First-principles data

With BEEF-vdW, we obtain for neutral Pt on the Cu site (Pt(Cu)) (site 2 of 3) in orthorhombic Pt₆AuCu₅ (Immm, #71) (36-atom supercell, referenced to the pure elements) (remark: doubtful: it includes the strain energy of another functional's geometry) a formation enthalpy of 0.46 eV. With GAM, we obtain for neutral Cu on the Ru site (Cu(Ru)) in tetragonal Ru₂CuO₆ (P4₂/mnm, #136) (36-atom supercell, referenced to the pure elements) (remark: doubtful: it includes the strain energy of another functional's geometry) a formation enthalpy of 2.49 eV. Calculations on a neutral O monovacancy (V(O)) in trigonal HfZrO (P3m1, #156) (27-atom supercell, referenced to the pure elements) with r²SCAN yield a formation enthalpy of 5.44 eV. With HSE06, we obtain for a neutral Sb vacancy (site 3 of 4) in Zr3Pd4Sb4 (P1) (33-atom cell, from the pure elements) (remark: doubtful: it includes the strain energy of another functional's geometry) a formation enthalpy of 3.45 eV. With r²SCAN, we obtain for neutral Al on the Rh site (Al(Rh)) in rhombohedral Ru₂RhCoAl₄ (R3̄m, #166) (32-atom supercell, referenced to the pure elements) a formation enthalpy of 1.77 eV. Calculations on neutral Li in an interstitial position (Liᵢ) in trigonal Cd₄HgZnS₆ (P3m1, #156) (36-atom supercell, referenced to the pure elements) with WC (remark: doubtful: it includes the strain energy of another functional's geometry) yield a formation enthalpy of -0.65 eV. Calculations on a neutral Ti-on-Cu antisite (16-fold site) in TiCu5 (F-43m) (24-atom cell, Cu-rich) with GGA-PBEsol yield a formation enthalpy of 0.44 eV. Calculations on a neutral Pb vacancy (site 1 of 3) in Pb3TiSn2O9 (P3m1) (30-atom cell, from the pure elements) with MS1 (remark: doubtful: it includes the strain energy of another functional's geometry) yield a formation enthalpy of 4.78 eV. With r2SCAN+SOC, we obtain for neutral S on the Se site (S(Se)) (next to 1 Hg and 3 Zn) in triclinic HgZn₃SSe₃ (P1, #1) (32-atom supercell, referenced to the pure elements) (remark: doubtful: it includes the strain energy of another functional's geometry) a formation enthalpy of -0.10 eV. With r²SCAN, we obtain for a neutral Cu vacancy in MgSc4PtCu2 (R-3m) (32-atom cell, from the pure elements) a formation enthalpy of 1.29 eV. With MS0, we obtain for a neutral Sn monovacancy (V(Sn)) in tetragonal SnSi₅C₆ (P4̄m2, #115) (48-atom supercell, referenced to the pure elements) (remark: doubtful: it includes the strain energy of another functional's geometry) a formation enthalpy of 3.96 eV. With GGA-PBEsol, we obtain for a neutral Ga interstitial in BaGaAlS4 (P4/nbm) (28-atom cell, from the pure elements) a formation enthalpy of 1.79 eV. With LDA, we obtain for a neutral Cd monovacancy (V(Cd)) in tetragonal MgCdZn₂Te₄ (I4̄, #82) (40-atom supercell, referenced to the pure elements) (remark: doubtful: it includes the strain energy of another functional's geometry) a formation enthalpy of 2.72 eV. With r²SCAN, we obtain for a neutral Mo-on-V antisite in VMo2 (Cmcm) (36-atom cell, Mo-rich) a formation enthalpy of -0.13 eV. Calculations on a neutral Ru-on-Li antisite (8-fold site) in Li4RuH6 (R-3c) (44-atom cell, from the pure elements) with GGA-PBEsol yield a formation enthalpy of 3.80 eV. Calculations on neutral Li in an interstitial position (Liᵢ) in trigonal hydrogen hexacyanocobaltate(III) (P3̄1m, #162) (32-atom supercell, referenced to the pure elements) with HSE06 (remark: doubtful: it includes the strain energy of another functional's geometry) yield a formation enthalpy of -0.98 eV.